DFT (r2SCAN) gives AlCu₂InPd₂Ti₂ in P-4m2 a magnitude of e²qQ/h at the Cu site of 4.41 MHz, a frequency of the uppermost Cu NQR line of 2.43 MHz, a principal EFG component Vzz at the In site of 1.05 ×10²¹ V/m², an EFG asymmetry (In) of 0.00, a magnitude of e²qQ/h at the In site of 19.6 MHz and a frequency of the uppermost In NQR line of 3.27 MHz. r²SCAN+rVV10 gives C₁₅H₁₀ClFO₃S in P-1 a magnitude of e²qQ/h at the Cl site of 69.4 MHz, a frequency of the uppermost Cl NQR line of 34.8 MHz, a principal EFG component Vzz at the F site of 27.3 ×10²¹ V/m² and an EFG asymmetry (F) of 0.22. r²SCAN+rVV10 gives PdBrCl in P21/c a magnitude of e²qQ/h at the Cl site of 37.5 MHz and a frequency of the uppermost Cl NQR line of 19.7 MHz. r²SCAN+rVV10 gives Rb3K3MgI8 in R-3m a magnitude of e²qQ/h at the K site of 1.26 MHz, a frequency of the uppermost K NQR line of 0.695 MHz, a principal EFG component Vzz at the Mg site of -0.033 ×10²¹ V/m², an EFG asymmetry (Mg) of 0.00, a magnitude of e²qQ/h at the Mg site of 0.158 MHz and a frequency of the uppermost Mg NQR line of 0.047 MHz. DFT (r2SCAN) gives InO₆RhSr₂ in P2₁/c a magnitude of e²qQ/h at the In site of 105 MHz, a frequency of the uppermost In NQR line of 17.4 MHz, a principal EFG component Vzz at the Rh site of 15.2 ×10²¹ V/m² and an EFG asymmetry (Rh) of 0.22. r²SCAN+rVV10 predicts that C₁₆H₁₉NO in P-1 has a magnitude of e²qQ/h at the N site of 3.66 MHz and a frequency of the uppermost N NQR line of 3.04 MHz. DFT (r2SCAN) gives Co₂InV in P4/mmm a magnitude of e²qQ/h at the V site of 3.52 MHz, a frequency of the uppermost V NQR line of 0.753 MHz, a principal EFG component Vzz at the In site of -8.61 ×10²¹ V/m², an EFG asymmetry (In) of 0.00, a magnitude of e²qQ/h at the In site of 161 MHz and a frequency of the uppermost In NQR line of 26.8 MHz. DFT (r2SCAN) gives La2RhIrB2N2 in P-4m2 a magnitude of e²qQ/h at the N site of 0.422 MHz and a frequency of the uppermost N NQR line of 0.354 MHz. DFT (r2SCAN) predicts that Sr2Au7Sb in P-4m2 has a magnitude of e²qQ/h at the Sb site of 212 MHz and a frequency of the uppermost Sb NQR line of 63.7 MHz. DFT (r2SCAN) gives CoNiSc₂ in P4/mmm a magnitude of e²qQ/h at the Co site of 10.1 MHz, a frequency of the uppermost Co NQR line of 2.16 MHz, a principal EFG component Vzz at the Ni site of -0.29 ×10²¹ V/m², an EFG asymmetry (Ni) of 0.00, a magnitude of e²qQ/h at the Ni site of 1.12 MHz and a frequency of the uppermost Ni NQR line of 0.561 MHz. DFT (r2SCAN) gives Cs₃F₅ORu in I4mm a magnitude of e²qQ/h at the O site of 2.65 MHz and a frequency of the uppermost O NQR line of 0.795 MHz. DFT (r2SCAN) gives B₃TaV in Cmcm a magnitude of e²qQ/h at the V site of 3.15 MHz and a frequency of the uppermost V NQR line of 0.673 MHz. DFT (r2SCAN) predicts that NiPd₂Ti in P4/mmm has a magnitude of e²qQ/h at the Ni site of 16.5 MHz, a frequency of the uppermost Ni NQR line of 8.24 MHz, a principal EFG component Vzz at the Pd site of -7.76 ×10²¹ V/m², an EFG asymmetry (Pd) of 0.34, a magnitude of e²qQ/h at the Pd site of 124 MHz and a frequency of the uppermost Pd NQR line of 36.4 MHz. r²SCAN+rVV10 predicts that Ba₂BiPd₆Sb in C2/m has a magnitude of e²qQ/h at the Bi site of 280 MHz, a frequency of the uppermost Bi NQR line of 45.8 MHz, a principal EFG component Vzz at the Sb site of 11.8 ×10²¹ V/m², an EFG asymmetry (Sb) of 0.09, a magnitude of e²qQ/h at the Sb site of 155 MHz and a frequency of the uppermost Sb NQR line of 46.5 MHz. DFT (r2SCAN) predicts that Mg2MoRu in P4mm has a magnitude of e²qQ/h at the Ru site of 41.3 MHz and a frequency of the uppermost Ru NQR line of 12.4 MHz. r²SCAN+U gives Br₆NiPuRb in P-31c a magnitude of e²qQ/h at the Ni site of 0.505 MHz, a frequency of the uppermost Ni NQR line of 0.257 MHz, a principal EFG component Vzz at the Br site of -14.6 ×10²¹ V/m², an EFG asymmetry (Br) of 0.86, a magnitude of e²qQ/h at the Br site of 109 MHz and a frequency of the uppermost Br NQR line of 60.7 MHz. DFT (r2SCAN) predicts that Ba₃O₉Ru₂Zn in P6₃/mmc has a magnitude of e²qQ/h at the Ru site of 6.63 MHz and a frequency of the uppermost Ru NQR line of 1.99 MHz. DFT (r2SCAN) gives Ba₃HfNb₄O₁₅ in P4bm a magnitude of e²qQ/h at the Nb site of 65.7 MHz and a frequency of the uppermost Nb NQR line of 10.9 MHz. DFT (r2SCAN) predicts that LaMg3Cu in P21/m has a magnitude of e²qQ/h at the Cu site of 15.3 MHz and a frequency of the uppermost Cu NQR line of 8.66 MHz. DFT (r2SCAN) predicts that nordenskiöldine (B₂CaO₆Sn) has a magnitude of e²qQ/h at the O site of 4.64 MHz and a frequency of the uppermost O NQR line of 1.23 MHz. DFT (r2SCAN) predicts that La₂MnNZn in P4/mmm has a magnitude of e²qQ/h at the Mn site of 124 MHz, a frequency of the uppermost Mn NQR line of 37.3 MHz and a principal EFG component Vzz at the N site of 0.03 ×10²¹ V/m². DFT (r2SCAN) gives AlCoGe in Pnma a magnitude of e²qQ/h at the Al site of 11.8 MHz, a frequency of the uppermost Al NQR line of 3.20 MHz, a principal EFG component Vzz at the Ge site of -9.53 ×10²¹ V/m², an EFG asymmetry (Ge) of 0.84, a magnitude of e²qQ/h at the Ge site of 45.2 MHz and a frequency of the uppermost Ge NQR line of 7.07 MHz. DFT (r2SCAN) gives Cr4GaAlC2 in P-6m2 a magnitude of e²qQ/h at the Al site of 12.0 MHz, a frequency of the uppermost Al NQR line of 3.59 MHz, a principal EFG component Vzz at the C site of 0.54 ×10²¹ V/m² and an EFG asymmetry (C) of 0.51. r²SCAN+U predicts that ilmenite-type sodium manganese trichloride has a magnitude of e²qQ/h at the Mn site of 2.25 MHz, a frequency of the uppermost Mn NQR line of 0.676 MHz, a principal EFG component Vzz at the Cl site of -5.89 ×10²¹ V/m², an EFG asymmetry (Cl) of 0.40, a magnitude of e²qQ/h at the Cl site of 11.6 MHz and a frequency of the uppermost Cl NQR line of 5.97 MHz. DFT (r2SCAN) predicts that Ni₃Pd₂V₂ in C2/m has a magnitude of e²qQ/h at the Pd site of 37.2 MHz and a frequency of the uppermost Pd NQR line of 9.94 MHz. DFT (r2SCAN) gives Zr2CoNi in P-1 a magnitude of e²qQ/h at the Ni site of 13.6 MHz and a frequency of the uppermost Ni NQR line of 6.95 MHz. DFT (r2SCAN) gives Ag₂S₆Sc₂Zr in P-31m a magnitude of e²qQ/h at the S site of 5.46 MHz and a frequency of the uppermost S NQR line of 2.77 MHz. r²SCAN+U predicts that CoF₆GaNa in P-31c has a magnitude of e²qQ/h at the Co site of 98.1 MHz, a frequency of the uppermost Co NQR line of 21.0 MHz, a principal EFG component Vzz at the Ga site of 1.76 ×10²¹ V/m², an EFG asymmetry (Ga) of 0.00, a magnitude of e²qQ/h at the Ga site of 7.29 MHz and a frequency of the uppermost Ga NQR line of 3.65 MHz. DFT (r2SCAN) predicts that AuMoTa in P2₁/m has a magnitude of e²qQ/h at the Mo site of 0.419 MHz and a frequency of the uppermost Mo NQR line of 0.121 MHz. DFT (r2SCAN) predicts that GeNb₂O₆ in C2/c has a magnitude of e²qQ/h at the Nb site of 43.7 MHz and a frequency of the uppermost Nb NQR line of 7.26 MHz. DFT (r2SCAN) predicts that BCTh in P4₁22 has a magnitude of e²qQ/h at the B site of 2.13 MHz, a frequency of the uppermost B NQR line of 1.07 MHz, a principal EFG component Vzz at the C site of -1.60 ×10²¹ V/m² and an EFG asymmetry (C) of 0.38. DFT (r2SCAN) predicts that Pb2InAlS5 in Cmc21 has a magnitude of e²qQ/h at the Al site of 4.68 MHz and a frequency of the uppermost Al NQR line of 1.34 MHz.